Crystal & Space group & System & Method & Magnetic moment per atom [μB per atom] \\
\hline
lanthanum ferrite (11-20) & R-3c, No. 167 & slab thickness = 8.2 Å & PBEsol & 0.70 \\